crystal & symmetry & system & method & remark & surface energy per unit area [J/m2] \\
\hline
B2NP & P3m1 & (11-20) slab, film thickness 5.8 Å & revPBE & doubtful: it includes the strain energy of another functional's geometry & -0.50 \\
HfSiO4 & Cmmm & (010) surface, 6.6 Å film & SevenNet-0 (machine-learned potential) & - & 0.93 \\
YSc2In2N5 & Immm & (010) slab, film thickness 7.0 Å & PBEsol & - & 1.04 \\
Li5AlO4 & Pmmn & (010) surface, 9.6 Å film & PET-MAD-S 1.6+D3(BJ) (machine-learned potential) & - & 1.41 \\